With PBEsol on HSE06 geometries, we obtain for Ti on Si's site next to interstitial O in 4H-SiC (space group P63mc) (4H polytype, charge -1, spin 1/2, on the quasi-cubic site of Si, about Cs symmetry, nucleus: C with 4 Si at 1.87 to 1.89 Å, 3.5 Å from the atom with the most spin, mean of 2 alike) (remark: this charge is never the stable one; sensitive to the k-mesh) an isotropic ¹³C hyperfine coupling a of 22.5 MHz, an axial ¹³C hyperfine coupling b (A∥ = a + 2b) of 0.54 MHz and a net spin on the atom (in its Voronoi cell) of 0.018 electrons.
Calculations on Zn2SnO4 (P4122) with Si replacing 12.5% of the Sn atoms, i.e. 1.5×10²¹ Si atoms per cm³ (neutral dopants arranged periodically, fixed undoped r2SCAN cell, without spin-orbit interaction) with r2SCAN (remark: not checked against measurements) yield a band velocity relative to the undoped band's (corrected for the array's band folding, conduction band, at the level that one electron per dopant would reach) of 0.99, a spectral weight kept by the unfolded band (conduction band, at the level that one electron per dopant would reach) of 97 %, a share of the band on Si (conduction band, at the level that one electron per dopant would reach) of 0.6 % and a share of the band on the replaced atom before doping (conduction band, at the level that one electron per dopant would reach) of 2.7 %.